Formula, Symmetry, Theory, Result
rhombohedral Al1 Pt2 Sn4, R-3m, r²SCAN, principal EFG component V_zz at the Al site -4.54 ×10²¹ V/m²; EFG asymmetry parameter η at the Al site 0.00; absolute value of the nuclear quadrupole coupling constant of aluminum 16.1 MHz; highest pure quadrupole resonance frequency of aluminum 4.83 MHz
monoclinic B1 Ga1 H3 Na1 O10 P2, C2/c, r²SCAN, principal EFG component V_zz at the Na site 0.30 ×10²¹ V/m²; EFG asymmetry parameter η at the Na site 0.74; absolute value of the nuclear quadrupole coupling constant of sodium 0.746 MHz; highest pure quadrupole resonance frequency of sodium 0.405 MHz; principal EFG component V_zz at the Ga site 2.70 ×10²¹ V/m²; EFG asymmetry parameter η at the Ga site 0.80
CaPdPtSi2, I-4m2, r²SCAN, principal EFG component V_zz at the Ca site -0.70 ×10²¹ V/m²; EFG asymmetry parameter η at the Ca site 0.00; absolute value of the nuclear quadrupole coupling constant of calcium 0.692 MHz; highest pure quadrupole resonance frequency of calcium 0.148 MHz; principal EFG component V_zz at the Pd site 2.43 ×10²¹ V/m²; EFG asymmetry parameter η at the Pd site 0.00
trigonal Ga1 In1 Ir1 O6, P-31c, r²SCAN, principal EFG component V_zz at the In site -0.82 ×10²¹ V/m²; EFG asymmetry parameter η at the In site 0.72; absolute value of the nuclear quadrupole coupling constant of indium 15.3 MHz; highest pure quadrupole resonance frequency of indium 2.45 MHz; principal EFG component V_zz at the Ga site 1.72 ×10²¹ V/m²; EFG asymmetry parameter η at the Ga site 0.06
trigonal Ba1 Cu2 La1 Sb2, P-3m1, r2SCAN+rVV10, principal EFG component V_zz at the Ba site -4.62 ×10²¹ V/m²; EFG asymmetry parameter η at the Ba site 0.00; absolute value of the nuclear quadrupole coupling constant of barium 26.4 MHz; highest pure quadrupole resonance frequency of barium 13.2 MHz; principal EFG component V_zz at the La site 0.44 ×10²¹ V/m²; EFG asymmetry parameter η at the La site 0.00
hexagonal Al2 P1 Pd6, P-62m, r²SCAN, principal EFG component V_zz at the Al site 1.99 ×10²¹ V/m²; EFG asymmetry parameter η at the Al site 0.00; absolute value of the nuclear quadrupole coupling constant of aluminum 7.06 MHz; highest pure quadrupole resonance frequency of aluminum 2.12 MHz; principal EFG component V_zz at the P site -0.50 ×10²¹ V/m²; EFG asymmetry parameter η at the P site 0.00
monoclinic P6 Pt4 Sr1, C2/c, r²SCAN, principal EFG component V_zz at the Sr site -3.55 ×10²¹ V/m²; EFG asymmetry parameter η at the Sr site 0.41; absolute value of the nuclear quadrupole coupling constant of strontium 26.2 MHz; highest pure quadrupole resonance frequency of strontium 4.31 MHz
orthorhombic Mg2 Zn1 Zr1, Pmma, r²SCAN, principal EFG component V_zz at the Zr site -4.05 ×10²¹ V/m²; EFG asymmetry parameter η at the Zr site 0.17; absolute value of the nuclear quadrupole coupling constant of zirconium 17.3 MHz; highest pure quadrupole resonance frequency of zirconium 5.15 MHz; principal EFG component V_zz at the Zn site -3.54 ×10²¹ V/m²; EFG asymmetry parameter η at the Zn site 0.68
hexagonal Ge2 Ir3 La1, P6/mmm, r²SCAN, principal EFG component V_zz at the La site 7.78 ×10²¹ V/m²; EFG asymmetry parameter η at the La site 0.00; absolute value of the nuclear quadrupole coupling constant of lanthanum 38.7 MHz; highest pure quadrupole resonance frequency of lanthanum 8.30 MHz; principal EFG component V_zz at the Ge site -7.18 ×10²¹ V/m²; EFG asymmetry parameter η at the Ge site 0.00
orthorhombic Au1 Ga2 Sc1, Cmcm, r²SCAN, principal EFG component V_zz at the Sc site 0.77 ×10²¹ V/m²; EFG asymmetry parameter η at the Sc site 0.25; absolute value of the nuclear quadrupole coupling constant of scandium 4.12 MHz; highest pure quadrupole resonance frequency of scandium 0.877 MHz; principal EFG component V_zz at the Ga site 2.12 ×10²¹ V/m²; EFG asymmetry parameter η at the Ga site 0.40
γ-TiCu, P4/nmm, r²SCAN, principal EFG component V_zz at the Ti site 2.53 ×10²¹ V/m²; EFG asymmetry parameter η at the Ti site 0.00; absolute value of the nuclear quadrupole coupling constant of titanium 15.1 MHz; highest pure quadrupole resonance frequency of titanium 3.24 MHz; principal EFG component V_zz at the Cu site -0.99 ×10²¹ V/m²; EFG asymmetry parameter η at the Cu site 0.00
Ba2YScS5, Cmc21, r2SCAN+rVV10, principal EFG component V_zz at the Y site 2.99 ×10²¹ V/m²; EFG asymmetry parameter η at the Y site 0.75; principal EFG component V_zz at the Sc site 2.03 ×10²¹ V/m²; EFG asymmetry parameter η at the Sc site 0.94; absolute value of the nuclear quadrupole coupling constant of scandium 10.8 MHz; highest pure quadrupole resonance frequency of scandium 2.09 MHz
triclinic Ag3Ru(NH3)6(CN)6·2H2O, P-1, r2SCAN+rVV10, principal EFG component V_zz at the Ru site 20.3 ×10²¹ V/m²; EFG asymmetry parameter η at the Ru site 0.86; absolute value of the nuclear quadrupole coupling constant of ruthenium 226 MHz; highest pure quadrupole resonance frequency of ruthenium 61.1 MHz; principal EFG component V_zz at the O site -14.0 ×10²¹ V/m²; EFG asymmetry parameter η at the O site 0.84
K6PbO5, I4mm, r²SCAN, principal EFG component V_zz at the Pb site 1.80 ×10²¹ V/m²; EFG asymmetry parameter η at the Pb site 0.00
monoclinic ZnH4C4O4, C2, r²SCAN, principal EFG component V_zz at the Zn site 0.93 ×10²¹ V/m²; EFG asymmetry parameter η at the Zn site 0.62; absolute value of the nuclear quadrupole coupling constant of zinc 2.75 MHz; highest pure quadrupole resonance frequency of zinc 0.775 MHz
trigonal Cl3 I6 Rb3 Sb2, P-3m1, r2SCAN+rVV10, principal EFG component V_zz at the Sb site -4.74 ×10²¹ V/m²; EFG asymmetry parameter η at the Sb site 0.00; absolute value of the nuclear quadrupole coupling constant of antimony 62.3 MHz; highest pure quadrupole resonance frequency of antimony 18.7 MHz; principal EFG component V_zz at the I site 51.3 ×10²¹ V/m²; EFG asymmetry parameter η at the I site 0.02
monoclinic Ca3 Hf2 N6 Np1, C2/m, r²SCAN, principal EFG component V_zz at the Hf site 9.55 ×10²¹ V/m²; EFG asymmetry parameter η at the Hf site 0.90; absolute value of the nuclear quadrupole coupling constant of hafnium 778 MHz; highest pure quadrupole resonance frequency of hafnium 152 MHz
monoclinic Na3 O6 Sr2 Tc1, C2/m, r²SCAN, principal EFG component V_zz at the Sr site 7.70 ×10²¹ V/m²; EFG asymmetry parameter η at the Sr site 0.32; absolute value of the nuclear quadrupole coupling constant of strontium 56.8 MHz; highest pure quadrupole resonance frequency of strontium 9.38 MHz; principal EFG component V_zz at the Tc site -9.28 ×10²¹ V/m²; EFG asymmetry parameter η at the Tc site 0.19
tetragonal Cr1 Mn2 V1, P4/mmm, r²SCAN, principal EFG component V_zz at the V site 1.46 ×10²¹ V/m²; EFG asymmetry parameter η at the V site 0.00; absolute value of the nuclear quadrupole coupling constant of vanadium 1.84 MHz; highest pure quadrupole resonance frequency of vanadium 0.394 MHz; principal EFG component V_zz at the Cr site -1.62 ×10²¹ V/m²; EFG asymmetry parameter η at the Cr site 0.00
triclinic P1 S1 Sc1 Se3, P-1, r2SCAN+rVV10, principal EFG component V_zz at the S site 16.5 ×10²¹ V/m²; EFG asymmetry parameter η at the S site 0.14; absolute value of the nuclear quadrupole coupling constant of sulfur 27.7 MHz; highest pure quadrupole resonance frequency of sulfur 13.9 MHz
hexagonal Ba1 O3 Pt1, P6_3mc, r²SCAN, principal EFG component V_zz at the Ba site 8.05 ×10²¹ V/m²; EFG asymmetry parameter η at the Ba site 0.00; absolute value of the nuclear quadrupole coupling constant of barium 45.9 MHz; highest pure quadrupole resonance frequency of barium 23.0 MHz; principal EFG component V_zz at the O site -13.1 ×10²¹ V/m²; EFG asymmetry parameter η at the O site 0.31
orthorhombic Si2 Ti1 Zr1, Pmn2_1, r²SCAN, principal EFG component V_zz at the Zr site -2.60 ×10²¹ V/m²; EFG asymmetry parameter η at the Zr site 0.65; absolute value of the nuclear quadrupole coupling constant of zirconium 11.1 MHz; highest pure quadrupole resonance frequency of zirconium 3.11 MHz; principal EFG component V_zz at the Ti site -1.24 ×10²¹ V/m²; EFG asymmetry parameter η at the Ti site 0.16
LiBr·2H2O, P21/c, r2SCAN+rVV10, principal EFG component V_zz at the Li site -0.112 ×10²¹ V/m²; EFG asymmetry parameter η at the Li site 0.70; absolute value of the nuclear quadrupole coupling constant of lithium 0.109 MHz; highest pure quadrupole resonance frequency of lithium 0.059 MHz; principal EFG component V_zz at the Br site 1.71 ×10²¹ V/m²; EFG asymmetry parameter η at the Br site 0.60
tetragonal Ag4 Ti1 Zr1, P4/mmm, r²SCAN, principal EFG component V_zz at the Zr site 4.64 ×10²¹ V/m²; EFG asymmetry parameter η at the Zr site 0.00; absolute value of the nuclear quadrupole coupling constant of zirconium 19.8 MHz; highest pure quadrupole resonance frequency of zirconium 5.93 MHz; principal EFG component V_zz at the Ti site 2.78 ×10²¹ V/m²; EFG asymmetry parameter η at the Ti site 0.00